DFT results

Formula & Space group & Functional & Remark & E$_{mix}$ (ref. ZrNiBi and ZrCoBi, both F$\bar{4}$3m) [meV per atom] \\
\hline
cubic Zr$_4$CoNi$_3$Bi$_4$ & P$\bar{4}$3m & PBEsol & doubtful & -3.508 \\